Calculated properties

| Crystal | Space group | System | Theory | Smallest nearest-neighbour separation between copper atoms [Å] | Minimum interatomic distance r_min for Cu-Al pairs [Å] | Smallest nearest-neighbour separation between aluminum atoms [Å] |
|---|---|---|---|---|---|---|
| tetragonal CuAl2 (copper dialuminide) | I4/mcm | atomic site-swapping disorder, LRO parameter 0.74, ordered = 1, random = 0 | DFT (PBEsol) | 2.36 | 2.34 | 2.48 |